| Formula | Symmetry | Functional | Remark | Result |
|---|---|---|---|---|
| ordered BaSe0.25Te0.75 | #65 | N12 | doubtful | average electron effective mass 0.39 mₑ |
| TiMoInC | #187 | PET-OMAD-S (machine-learned potential) | - | elastic constant C44 89.59 GPa; Hill-averaged Poisson ratio 0.260; longitudinal sound speed in the polycrystalline material 5.761 km s⁻¹; transverse elastic wave velocity in the polycrystal 3.283 km s⁻¹; Debye temperature from elastic constants 447.0 K |